Computed values

| Compound | System | Method | Remark | Result |
|---|---|---|---|---|
| amorphous ternary oxide containing indium and gallium in a mole ratio of 1 to 5 | Ga atom (bonded to 4 O; 3.92 Å from the defect) at interstitial H (charge -1; as H on metal; nearest metals Ga at 1.7 Å, Ga at 1.8 Å, Ga at 2.7 Å, Ga at 3.2 Å and Ga at 3.2 Å) | LAK on r2SCAN geometries | such values missed their lab check; a learned potential made the glass; usually not the lowest form at this charge | quadrupole coupling C_Q of ⁷¹Ga -19.0 MHz |
| CH3CH2OH adsorbed on a (111) iridium surface already carrying 3.1 acetylacetonate groups per square nanometer | 1.61 nm² cell, acac: acetylacetonate | optB88-vdW//rev-vdW-DF2 | the same calculation in rev-vdW-DF2 missed its lab check on clean surfaces; the layer has a lower arrangement that the search missed; the search may have missed a lower arrangement of the layer; the clean surface's cell may differ in width | change in adsorption energy from the clean surface (positive if weaker) 0.35 eV |